DFT results

According to DFT-r2SCAN, orthorhombic Au1 Cs1 K2 O2 [Pnnm] (temperature: 300) has a lattice thermal conductivity in its best direction at 300 K by the Boltzmann equation in r2SCAN of 0.90 W/(m K), a lattice thermal conductivity in its worst direction at 300 K by the Boltzmann equation in r2SCAN of 0.77 W/(m K), a ratio of the best direction's lattice thermal conductivity to the worst's at 300 K by the Boltzmann equation in r2SCAN of 1.17, a mean lattice thermal conductivity with one isotope of each element at 300 K by the Boltzmann equation in r2SCAN of 0.82 W/(m K), a share of the lattice thermal conductivity that is tunnelling between modes in r2SCAN at 300 K of 22 % and a share of the heat-carrying phonons' scattering that is by four-phonon collisions at 300 K by the Boltzmann equation in r2SCAN of 18 %.
At the r2SCAN, for the best-conducting or the mean polarisation level, NbW2MoS8 [Pmm2] shows a photon energy at which transitions between bands give an ε2 of 1 for the best-conducting or the mean polarisation of 0.49 eV and an energy of the lowest plasmon for the best-conducting or the mean polarisation of 9.18 eV.
At the r2SCAN, of the electrons alone, at long wavelengths level, monoclinic La2MgTiO6 (lanthanum magnesium titanate) [P2_1/m] shows a refractive index of 2.208 and a birefringence of 0.043.
At the HSE06, on the structure from r2SCAN, of the electrons alone, at long wavelengths level, monoclinic Bi1 Cs1 O3 Pt1 [C2/m] shows a refractive index in HSE06 of 1.918 and a birefringence in HSE06 of 0.291.
According to r2SCAN+D4, triclinic NbOBr2 (niobium oxydibromide) [P-1] has an energy of formation of -1.8 eV per atom.
At the DFT-r2SCAN level, fergusonite YNbO4 [C2/c] shows a hole mass in the heaviest direction of 7.11 mₑ, a holes' distance to the next band at their edge of 0.32 eV, an electrons' least distance to the next band, among the states near their edge of 0.00 eV, a holes' least distance to the next band, among the states near their edge of 0.10 eV and a complexity factor of the electrons of 2.7.
According to DFT-r2SCAN, stetindite (cerium(IV) orthosilicate) has a share of the lattice thermal conductivity that is tunnelling between modes at 300 K by the Boltzmann equation in r2SCAN of 3 %, a ratio of the best direction's lattice thermal conductivity to the worst's at 300 K by the Boltzmann equation in r2SCAN of 1.26, a lattice thermal conductivity in its worst direction at 300 K by the Boltzmann equation in r2SCAN of 10.27 W/(m K), a mean width of the phonons, as a share of their frequency, at 300 K by the Boltzmann equation in r2SCAN of 1.2 %, a lattice thermal conductivity in its best direction at 300 K by the Boltzmann equation in r2SCAN of 12.91 W/(m K) and a free path beyond which half of the heat is carried at 300 K by the Boltzmann equation in r2SCAN of 36.6 nm.
According to r2SCAN+rVV10, orthorhombic Au1 K2 Na1 O2 [Ibam] has an energy of formation of -1.1 eV per atom.
According to r2SCAN, of the electrons alone, at long wavelengths, CaSnTe2 [P4/nmm] has a birefringence of 1.836 and a refractive index of 4.540.
According to DFT-PBEsol, monoclinic Nb2 O8 Sc1 Tb1 [P2] (remark: 4f moments left out) has a net moment of 0.0 μB per atom.
According to DFT-r2SCAN, cubic F6 Hf1 Tl2 [F-43m] has an electronic permittivity of 2.41, a lowest optical vibration at Γ of -85 cm⁻¹ and a highest vibration at Γ, with the longitudinal shift of 603 cm⁻¹.
At the a learned potential, quasi-harmonic to first order, on a structure that the potential relaxed and DFT didn't level, hexagonal B1 Si3 Zr5 [P6_3/mcm] shows a thermal expansion along c at 300 K by a learned potential of 10.8 10⁻⁶/K.
At the HSE06 with spin-orbit coupling level, rhombohedral Au3 Bi2 Li2 Rb1 [R-3m] shows a band gap by HSE06 with spin-orbit coupling of 0.00 eV and an inversion energy by HSE06 (negative if inverted) of -0.71 eV.
At the PBEsol, quasi-harmonic to first order level, NaZr2NbN4 [Cmmm] shows a mean linear thermal expansion at 300 K by PBEsol of 8.3 10⁻⁶/K, a mean linear thermal expansion from 300 to 1000 K by PBEsol of 9.6 10⁻⁶/K, a mean Grüneisen parameter at 300 K by PBEsol of 1.91 and a thermal pressure coefficient at 300 K by PBEsol of 5.44 MPa/K.
At the DFT-PBEsol level, hexagonal Ba1 Sn5 [P6/mmm] shows an energy of formation of -0.4 eV per atom.
At the DFT-r2SCAN level, monoclinic As2 Rh1 Ru1 [P2_1/m] shows an energy of formation of -0.5 eV per atom.